Computed values

We ran DD-PBE0 on molecular O2 trapped interstitially in an amorphous In/Ga/Zn oxide, In:Ga:Zn = 1:1:2 (at the edge of a void, where it stays an S = 1 O2 molecule at net charge 0, neither O attached to a metal, electron chemical potential at the CBM, O2 gas reservoir) (remark: a learned potential made the glass; not checked against measurements, and a related check on crystals missed; without dispersion; one site in one model; includes a lasting rearrangement of the glass) and found that its formation energy of the defect in the -1 charge state is 0.11 eV and its formation energy of the defect in the -2 charge state is -0.83 eV.
When gaseous Ru(cod)(CO) (name: carbonyl(1,5-cyclooctadiene)ruthenium) is calculated with G0W0@ωB97X-D3(BJ)//ωB97X-D3(BJ) (remark: not checked against measurements), the ionisation energy of occupied level 1, counted from the highest, degenerate levels grouped is 6.8 eV, the ionisation energy of occupied level 2, counted from the highest, degenerate levels grouped is 7.7 eV, the ionisation energy of occupied level 3, counted from the highest, degenerate levels grouped is 7.9 eV, the ionisation energy of occupied level 4, counted from the highest, degenerate levels grouped is 8.2 eV, the ionisation energy of occupied level 5, counted from the highest, degenerate levels grouped is 9.4 eV and the ionisation energy of occupied level 6, counted from the highest, degenerate levels grouped is 9.7 eV.
When a C atom (bonded to 3 H and B, and to Ti of the surface; one of 2 alike) of intact adsorbed BMe3 on bare TiN(100) surface (surface coverage 0.86 nm⁻²) is calculated with RPBE ΔSCF on r²SCAN+rVV10 geometries (remark: not checked against measurements; the hole is probably overscreened in this small cell), the core-level C 1s binding-energy shift (relative to C bonded to 3 H and B in gaseous BMe3, after adding the adsorbate-free surface's work function) is -2.64 eV.
We ran HSE06 on r²SCAN geometries on Ge on Si's site at the threading edge (a-type) dislocation in SiC (P63mc) (4H polytype, Burgers vector 1/3⟨11-20⟩, line along [0001], glide plane (1-100), lowest core structure found, one defect per 10.1 Å of line) (remark: not checked against measurements) and found that its lowest-formation-energy charge state in the dislocation core, EF at midgap is 0.00 e, its thermodynamically stable defect charge state in bulk, midgap Fermi level is 0.00 e, its ε(+1/0) − E_VBM,bulk at the core is 1.06 eV and its ε(0/-1) − E_VBM,bulk at the core is 1.61 eV.